Calculated properties

| crystal | theory | result |
|---|---|---|
| atomic oxygen on a -4% strained Sc(0001) surface | PET-MAD (a learned potential) | O chemisorption energy at 1/4 ML -7.46 eV; differential E_ad of O (θ from 1/4 to 1/2 ML) -7.11 eV; differential adsorption energy of oxygen on going from 1/2 to 1 monolayer -7.09 eV; O–surface stretching frequency at 1/4 ML 420 cm⁻¹ |
| oxygen on the (111) face of rhodium with a layer of iridium just beneath the top atomic layer | the mean of r²SCAN and BEEF-vdW | O chemisorption energy at 1/4 ML -1.96 eV; differential E_ad of O (θ from 1/4 to 1/2 ML) -1.53 eV; differential adsorption energy of oxygen on going from 1/2 to 1 monolayer -0.598 eV; adsorbate-induced work function change at 1/4 ML 0.70 eV; O–surface stretching frequency at 1/4 ML 488 cm⁻¹; surface–subsurface layer swap energy with adsorbed O 0.23 eV/atom |
| oxygen on Cu(111) at +1% strain | HSE06 (our DFT code, free layers: 2, k points: 12, layers: 4) | O chemisorption energy at 1/4 ML -1.18 eV; differential E_ad of O (θ from 1/4 to 1/2 ML) 0.191 eV; differential adsorption energy of oxygen on going from 1/2 to 1 monolayer 1.69 eV |
| oxygen on Zn_ML/Re(0001) | the mean of r²SCAN and BEEF-vdW | O chemisorption energy at 1/4 ML -1.98 eV; differential E_ad of O (θ from 1/4 to 1/2 ML) -1.64 eV; differential adsorption energy of oxygen on going from 1/2 to 1 monolayer 0.252 eV; adsorbate-induced work function change at 1/4 ML 0.68 eV; O–surface stretching frequency at 1/4 ML 389 cm⁻¹; surface–subsurface layer swap energy with adsorbed O 0.35 eV/atom |
| oxygen adsorbed on a single atomic layer of magnesium over osmium on platinum (111) subjected to +9% strain | PET-MAD (a learned potential) | O chemisorption energy at 1/4 ML -5.60 eV; differential E_ad of O (θ from 1/4 to 1/2 ML) -5.04 eV; differential adsorption energy of oxygen on going from 1/2 to 1 monolayer -4.39 eV; O–surface stretching frequency at 1/4 ML 327 cm⁻¹ |
| O-covered Mo–Fe–Mo(110) surface under a strain of -4.5% | PET-MAD (a learned potential) | O chemisorption energy at 1/4 ML -5.75 eV; differential E_ad of O (θ from 1/4 to 1/2 ML) -4.59 eV; differential adsorption energy of oxygen on going from 1/2 to 1 monolayer -4.02 eV; O–surface stretching frequency at 1/4 ML 536 cm⁻¹ |
| oxygen on Zn_ML/Al(111) | PET-MAD (a learned potential) | O chemisorption energy at 1/4 ML -3.52 eV; differential E_ad of O (θ from 1/4 to 1/2 ML) -3.17 eV; differential adsorption energy of oxygen on going from 1/2 to 1 monolayer -1.30 eV; O–surface stretching frequency at 1/4 ML 286 cm⁻¹ |
| O on Zn/Zn/Ru(0001) (ε = -4.5%) | PET-MAD (a learned potential) | O chemisorption energy at 1/4 ML -2.61 eV; differential E_ad of O (θ from 1/4 to 1/2 ML) -2.31 eV; differential adsorption energy of oxygen on going from 1/2 to 1 monolayer 0.533 eV; O–surface stretching frequency at 1/4 ML 448 cm⁻¹ |
| O/Rh/Rh/Ru(0001) | r²SCAN (VASP) | O chemisorption energy at 1/4 ML -2.32 eV; differential E_ad of O (θ from 1/4 to 1/2 ML) -1.81 eV; differential adsorption energy of oxygen on going from 1/2 to 1 monolayer -0.796 eV; adsorbate-induced work function change at 1/4 ML 0.35 eV; O–surface stretching frequency at 1/4 ML 503 cm⁻¹ |
| O adsorbed on monolayer Ir on Ag/Pd(111) | BEEF-vdW (Quantum ESPRESSO) | O chemisorption energy at 1/4 ML -2.50 eV; differential E_ad of O (θ from 1/4 to 1/2 ML) -1.78 eV; differential adsorption energy of oxygen on going from 1/2 to 1 monolayer -0.727 eV; adsorbate-induced work function change at 1/4 ML 0.07 eV |
| atomic oxygen on the Al monolayer supported on Ru(0001) at a strain of +10% | PET-MAD (a learned potential) | O chemisorption energy at 1/4 ML -5.18 eV; differential E_ad of O (θ from 1/4 to 1/2 ML) -5.49 eV; differential adsorption energy of oxygen on going from 1/2 to 1 monolayer -6.00 eV; O–surface stretching frequency at 1/4 ML 300 cm⁻¹ |
| oxygen on a monolayer of V on Os on Pd(111) at +4% strain | PET-MAD (a learned potential) | O chemisorption energy at 1/4 ML -7.33 eV; differential E_ad of O (θ from 1/4 to 1/2 ML) -5.59 eV; differential adsorption energy of oxygen on going from 1/2 to 1 monolayer -5.50 eV; O–surface stretching frequency at 1/4 ML 537 cm⁻¹ |
| oxygen on a monolayer of Pd on Ni on Pd(111) at +1.5% strain | PET-MAD (a learned potential) | O chemisorption energy at 1/4 ML -1.99 eV; differential E_ad of O (θ from 1/4 to 1/2 ML) -1.52 eV; differential adsorption energy of oxygen on going from 1/2 to 1 monolayer -0.375 eV; O–surface stretching frequency at 1/4 ML 430 cm⁻¹ |
| oxygen on a monolayer of Pt on Pt on Nb(110) at +2% strain | BEEF-vdW (Quantum ESPRESSO, free layers: 2, layers: 4) | O chemisorption energy at 1/4 ML -1.69 eV; differential E_ad of O (θ from 1/4 to 1/2 ML) -0.969 eV; differential adsorption energy of oxygen on going from 1/2 to 1 monolayer 0.0249 eV |
| atomic oxygen on a -2% strained Rh(111) surface | BEEF-vdW (Quantum ESPRESSO) | O chemisorption energy at 1/4 ML -1.70 eV; differential E_ad of O (θ from 1/4 to 1/2 ML) -1.12 eV; differential adsorption energy of oxygen on going from 1/2 to 1 monolayer -0.103 eV; adsorbate-induced work function change at 1/4 ML 0.73 eV; O–surface stretching frequency at 1/4 ML 482 cm⁻¹ |
| chemisorbed oxygen on Ti(0001) | r²SCAN (VASP) | O chemisorption energy at 1/4 ML -6.36 eV; differential E_ad of O (θ from 1/4 to 1/2 ML) -6.08 eV; differential adsorption energy of oxygen on going from 1/2 to 1 monolayer -5.42 eV; adsorbate-induced work function change at 1/4 ML -0.18 eV; O–surface stretching frequency at 1/4 ML 463 cm⁻¹ |
| atomic oxygen on the Al monolayer supported on Re(0001) at a strain of +0.8% | r²SCAN (VASP) | O chemisorption energy at 1/4 ML -4.71 eV; differential E_ad of O (θ from 1/4 to 1/2 ML) -4.46 eV; differential adsorption energy of oxygen on going from 1/2 to 1 monolayer -5.17 eV; adsorbate-induced work function change at 1/4 ML 0.46 eV; O–surface stretching frequency at 1/4 ML 491 cm⁻¹ |
| oxygen on a monolayer of Re on Pd(111) at -4.9% strain | the mean of r²SCAN and BEEF-vdW | O chemisorption energy at 1/4 ML -3.19 eV; differential E_ad of O (θ from 1/4 to 1/2 ML) -3.00 eV; differential adsorption energy of oxygen on going from 1/2 to 1 monolayer -2.68 eV; adsorbate-induced work function change at 1/4 ML 0.03 eV; O–surface stretching frequency at 1/4 ML 569 cm⁻¹; surface–subsurface layer swap energy with adsorbed O 0.70 eV/atom |
| O-covered Pt–Ir–Pt(111) surface under a strain of +3% | PET-MAD (a learned potential) | O chemisorption energy at 1/4 ML -2.25 eV; differential E_ad of O (θ from 1/4 to 1/2 ML) -1.71 eV; differential adsorption energy of oxygen on going from 1/2 to 1 monolayer -0.854 eV; O–surface stretching frequency at 1/4 ML 413 cm⁻¹ |
| oxygen on a monolayer of V on Ru on V(110) at -4.95% strain | r²SCAN (VASP) | O chemisorption energy at 1/4 ML -5.56 eV; differential E_ad of O (θ from 1/4 to 1/2 ML) -4.29 eV; differential adsorption energy of oxygen on going from 1/2 to 1 monolayer -3.40 eV |
| atomic oxygen on a -2.5% strained Pt(111) surface | r²SCAN (our DFT code, four layers) | O chemisorption energy at 1/4 ML -0.955 eV; differential E_ad of O (θ from 1/4 to 1/2 ML) -0.584 eV; adsorbate-induced work function change at 1/4 ML 0.06 eV; O–surface stretching frequency at 1/4 ML 494 cm⁻¹ |
| atomic oxygen on a -3.5% strained Ta(110) surface | r²SCAN (our DFT code, free layers: 2, k points: 12, layers: 4, spin orbit: False, vacuum ang: 18) | O chemisorption energy at 1/4 ML -5.08 eV; adsorbate-induced work function change at 1/4 ML -0.46 eV |
| oxygen on Re_ML/Os(0001) | PET-MAD (a learned potential) | O chemisorption energy at 1/4 ML -4.38 eV; differential E_ad of O (θ from 1/4 to 1/2 ML) -4.44 eV; differential adsorption energy of oxygen on going from 1/2 to 1 monolayer -3.80 eV; O–surface stretching frequency at 1/4 ML 525 cm⁻¹ |
| atomic oxygen on the Ir monolayer supported on Os(0001) at a strain of -4.2% | BEEF-vdW (Quantum ESPRESSO) | O chemisorption energy at 1/4 ML -1.20 eV; differential E_ad of O (θ from 1/4 to 1/2 ML) -0.645 eV; adsorbate-induced work function change at 1/4 ML 0.68 eV; O–surface stretching frequency at 1/4 ML 488 cm⁻¹ |